CuNi (110) surface [Pm-3m], 7.9 Å film / PBEsol / near-Fermi-level density of states (DOS, window half-width ≈ 0.2 eV): 1.375 states/eV per atom / spin polarisation of the electronic states near the Fermi level: -58.75 % / largest single-site spin moment (m_max): 0.332 μ_B
Cr3Te2Se (11-20) surface [P-6m2], 5.7 Å film / PBE (remark: doubtful: it includes the strain energy of another functional's geometry) / surface energy per unit area: 0.49 J/m^2
BiAlO3 (11-20) surface [R-3], 7.6 Å film / HSE03 / computed band gap: 3.62 eV
BiSbBr6 [C2], two-dimensional crystal, 2 layers / HSE06+D3(BJ) / computed band gap: 3.15 eV